Simulation summary

GeSiW (space group #153), +1.5% uniaxial strain along [0001], other dimensions held
functional: PBEsol
softest optical mode frequency at q = 0 (negative if unstable): 125.0 cm^-1